DFT results

Q: What does HSE06@PBE give for a (11-20) slab of cesium hexafluoroantimonate (CsSbF$_6$) (space group R-3) (thickness t = 3.8 Å)?
A: The calculated band gap is 8.09 eV.

Task: estimate the GGA-PBEsol result for the (100) surface of BaAl4 (space group I4/mmm) (6.8 Å film).
Answer: mean distance to the nearest neighbour 2.844 Å, distance between the film's outermost nuclei 4.793 Å and shortest distance between two atoms 2.655 Å

Q: What does HSE06@PBE give for wurtzite gallium(III) arsenide (space group P6$_3$mc)?
A: The calculated smallest direct gap is 1.119 eV.
In experiments on GaAs (sphalerite, F-43m), the band gap is 1.43 eV (at Γ).

Q: What does GGA-PBEsol give for the (101) TaP$_4$ surface (space group P4/mmm) (thickness t = 8.1 Å)?
A: The density of states within about 0.2 eV of the Fermi level is 0.558 states/eV per atom.

Task: estimate the PBE+rVV10L result for the (11-20) CoCu surface (space group R-3m) (thickness t = 7.5 Å).
Answer: work function 4.47 eV

Q: What does LDA give for a neutral Cd-on-Mg antisite (site 2 of 2) in Mg$_2$CdZn$_2$O$_5$ (space group R3m) (30-atom cell, μ$_i$ = μ$_i$(pure element)) (remark: doubtful: it includes the strain energy of another functional's geometry)?
A: The defect formation energy is 3.17 eV.

Task: estimate the r²SCAN result for the (11-20) surface of ferroelectric LiTaO3 (space group R3c) (5.2 Å film).
Answer: surface energy 1.19 J/m2

Q: What does r2SCAN+rVV10 give for a sheet of NbWSe$_4$ (space group C2/m) (layer count 2)?
A: The density of states within about 0.2 eV of the Fermi level is 0.497 states/eV per atom.